compound  symmetry  theory  V/N [Å³ per atom]
CoAgSn8  C222, #21  MACE-MPA-0 (machine-learned potential)  24
BaCaTi2O6  P4/mmm, #123  GGA-PBE  12
Cr2Re2O9  Fdd2, #43  PBE+U  12
ScGaAl2O6  R3  GGA-PBEsol  10